DFT results

Ti$_3$Ru (Fm$\bar{3}$m) by WC (remark: doubtful: it includes the strain energy of another functional's geometry) -> energy per atom referenced to the Immm structure 120.6 meV atom⁻¹
BaCuZn$_2$ (Cmcm) by r2SCAN-L -> calculated band gap 0.0 eV